Q: What does HISS give for Cd substituting for Sn in Zr5Sn3 (P63/mcm) (1 in 12)?
A: The near-Fermi-level density of states (DOS, window half-width ≈ 0.4 eV) is 0.418 states/eV per atom.

Task: estimate the PET-MAD-S 1.6 (machine-learned potential) result for Sn substituting for Cu in CuAlTe2 (I-42d) (1 in 10).
Answer: energy of substitution 1.66 eV

Task: estimate the DFT-HSE06 result for the (100) surface of VSiSb (P4/nmm) (8.8 Å thick).
Answer: near-Fermi-level density of states (DOS, window half-width ≈ 0.2 eV) 0.218 states/eV per atom, spin polarisation of the electronic states near the Fermi level -81.50 % and maximum local spin moment 1.934 μ_B

Task: estimate the SevenNet-l3i5 (machine-learned potential) result for a (010)-oriented PtPdRb2O4 surface (No. 38) (d_slab = 7.3 Å).
Answer: surface formation energy 0.17 J/m²

Q: What does r²SCAN+SOC give for HfTiTaPd (P4mm) (remark: doubtful: it includes the strain energy of another functional's geometry)?
A: The formation energy from the elements is -0.32 eV per atom.

Q: What does PBEsol+D3 give for Cu<sub>2</sub>SiSeTe<sub>2</sub> (Cmc2<sub>1</sub>)?
A: The formation energy from the elements is -0.08 eV per atom.

Task: estimate the DFT-r2SCAN result for the (010) surface of PbSnSSe (Cm) (12.6 Å film).
Answer: surface formation energy 0.14 J/m²

Q: What does DFT-HSE06 give for the (0001) surface of Sr<sub>3</sub>IrN<sub>3</sub> (P6<sub>3</sub>/m) (10.5 Å thick) (remark: doubtful: it includes the strain energy of another functional's geometry)?
A: The surface formation energy is 0.71 J/m².

Task: estimate the DFT-HSE06 result for Ga<sub>5</sub>NPAs<sub>3</sub> (Imm2).
Answer: cell volume per atom 19.7 Å³ per atom

Q: What does DFT-HSE06 give for HfTaCrN<sub>3</sub> (C2/m) (remark: doubtful)?
A: The cell volume per atom is 10.6 Å³ per atom.

Task: estimate the DFT-PBEsol result for the (100) surface of BaLaAu<sub>4</sub> (I-4m2) (4.2 Å thick).
Answer: near-Fermi-level density of states (DOS, window half-width ≈ 0.2 eV) 0.596 states/eV per atom

Task: estimate the DFT-PBEsol result for Hf substituting for La (site 3 of 5) in La12In3Ga (P4/mmm) (1 in 24).
Answer: near-Fermi-level density of states (DOS, window half-width ≈ 0.4 eV) 1.166 states/eV per atom

Task: estimate the r²SCAN+rVV10 result for the (010) surface of LiMnF<sub>4</sub> (P2<sub>1</sub>/c) (9.3 Å thick).
Answer: surface formation energy 0.60 J/m²

Task: estimate the DFT-HSE06 result for Ce substituting for La in LaIrH6 (R-3m) (1 in 4) (remark: doubtful).
Answer: calculated width of the largest electronic gap close to E<sub>F</sub> 3.297 eV, net μ<sub>spin</sub> per cell 1 μ_B and maximum local spin moment 0.976 μ_B

Task: estimate the DFT-HSE06 result for the (110) surface of Pt<sub>4</sub>PdZn<sub>5</sub> (P4/mmm) (8.0 Å thick).
Answer: calculated band gap E<sub>g</sub> 0.00 eV

Q: What does PET-OMAD-S (machine-learned potential) give for Ti<sub>2</sub>TaSiGe<sub>5</sub> (C2)?
A: The cell volume per atom is 15.3 Å³ per atom.

Task: estimate the DFT-r2SCAN result for the (11-20) surface of MgVN<sub>2</sub> (R-3m) (4.3 Å thick).
Answer: magnetic moment 0.08 μB/atom

Task: estimate the DFT-r2SCAN result for ReAu<sub>5</sub> (Amm2).
Answer: near-Fermi-level density of states (DOS, window half-width ≈ 0.4 eV) 0.499 states/eV per atom, spin polarisation of the electronic states near the Fermi level 18.15 % and maximum local spin moment 1.987 μ_B

Q: What does DFT-r2SCAN give for a neutral Ti-site vacancy (V<sub>Ti</sub>) (site 1 of 3) in Ti<sub>5</sub>MoCo<sub>4</sub> (P4/mmm) (40-atom supercell)?
A: The average outward displacement of the defect's nearest neighbors is 0.003 Å and the largest displacement magnitude among host-lattice atoms is 0.262 Å.

Q: What does DFT-HSE06 give for As at the S position (As<sub>S</sub>) (site 4 of 4) in W<sub>2</sub>SnS<sub>4</sub>Se<sub>2</sub> (P1) (1/16 substitution)?
A: The calculated width of the largest electronic gap close to E<sub>F</sub> is 0.465 eV and the calculated E<sub>LUMO</sub> − E<sub>HOMO</sub> is 0.000 eV.

Q: What does r²SCAN+SOC give for the (11-20) surface of AuAg3In (R3m) (10.4 Å film) (remark: doubtful: it includes the strain energy of another functional's geometry)?
A: The surface formation energy is 0.76 J/m².

Q: What does DFT-HSE06 give for Na<sub>2</sub>LiSc<sub>6</sub>Nb<sub>3</sub>N<sub>12</sub> (Fmm2)?
A: The directional harmonic mean hole mass ⟨1/m<sub>h</sub>*⟩⁻¹ is 1.344 m₀ and the E<sub>mix</sub> (ref. LiSc<sub>2</sub>NbN<sub>4</sub> and NaSc<sub>2</sub>NbN<sub>4</sub>, both Fmm2) is 0.372 meV/atom.

Q: What does HISS give for a (100) film of Ca2Cu2Ga (about 8 Å thick, with Ba for the outermost Ca)?
A: The calculated band gap E<sub>g</sub> is 0.00 eV.

Task: estimate the DFT-HSE06 result for the (010) surface of Lu<sub>2</sub>S<sub>2</sub>Te (Immm) (13.1 Å thick).
Answer: average nearest-neighbor distance ⟨d<sub>NN</sub>⟩ 2.694 Å, film thickness measured between the outermost atomic centers 11.60 Å and shortest nearest-neighbor distance 2.556 Å